Simulation summary

Crystal & Space group & Case & Functional & Remark & Result \\
\hline
GeSb$_2$Te$_4$ & R3m, No. 160 & substitutional Si impurity at the Ge site, 1/4 substitution & HSE06 & doubtful: it includes the strain energy of another functional's geometry & substitution energy 0.56 eV \\
Ti2FeCoSb2 & R3m & (11-20) surface, 8.2 Å film & r²SCAN & - & total magnetic moment per atom 0.32 μ_B/atom \\
SnWMoS$_6$ & - & neutral Sn on the S site (next to 2 Mo and 1 W) in a sheet, cell size N$_{atoms}$ = 27 & PBEsol & doubtful & electron work function 4.98 eV \\
InAl$_3$P$_3$As & Pm, No. 6 & - & HSE12 & - & theoretical VBM–CBM gap 2.63 eV \\
Cs$_2$NaTiF$_6$ & Fm$\bar{3}$m, No. 225 & - & PBEsol & - & min. optical phonon freq. at Γ (imag. as negative) -294.4 cm^-1 \\
Ag2UF8 & I4/mmm & - & HISS & - & theoretical VBM–CBM gap 3.63 eV \\
SrO3 & Aea2 & - & r²SCAN & - & V/N 14.2 Å^3/atom \\
BaIn$_2$Sb & P4mm, No. 99 & substitutional Sn impurity at the In site, 1/16 substitution & r2SCAN+SOC & doubtful: it includes the strain energy of another functional's geometry & substitution energy 0.40 eV \\
Cd2Zn2S3Se & R3m & - & PBEsol & - & V/N 22.7 Å^3/atom \\
RhCoCuAl$_3$ & Amm2, No. 38 & (010) facet, slab thickness = 8.3 Å & MS-B86bl & - & electronic density of states near the Fermi level (within about 0.2 eV) 0.394 states/eV per atom \\
AlAsS$_4$ & I$\bar{4}$, No. 82 & - & M05 & - & theoretical VBM–CBM gap 3.72 eV \\
Pb$_6$Se$_5$Te & C2/m, No. 12 & - & HISS & - & theoretical E$_g$^dir 0.976 eV \\